r2SCAN+U, without spin-orbit coupling, at 300 K predicts that Mn4Ta2O9 in P-3c1 has a density-of-states mass of the electrons of 1.10 mₑ and a density-of-states mass of the holes of 9.47 mₑ. DFT (r2SCAN) gives HfRh2Au in Fm-3m a density of 14.98 g/cm³, an energy above competing phases of 163 meV/atom, a cohesive energy of 5.76 eV/atom and a states at Fermi level of 1.00 per eV per atom. r2SCAN+rVV10 gives the (101) surface of N2S3O5 in P21/c a surface energy of 0.18 J/m2. derived from HSE06, and from the study of doping limits (r2SCAN+rVV10, against HSE06's band edges) predicts that Sr3Al2As4 in C2/c has a span between the two doping limits of 2.29 eV.